Computed values

At the r2SCAN+rVV10 level, the reaction NH3(g) → NH2* + H* (dissociative adsorption) at the two atoms of the upper terrace's last dimer (bare Si and bare Si) on stepped Si(001)-(2×1) with rebonded SB steps, H-terminated except at the reaction site (4.73 nm² cell) shows a transition-state interatomic distance of the N–Si bond made in the reaction of 1.86 Å, a transition-state interatomic distance of the H–Si bond made in the reaction of 1.84 Å, a R(N-H) in the transition-state geometry, bond broken of 1.39 Å and a lower limit of the transition-state imaginary frequency of 1409 cm^-1.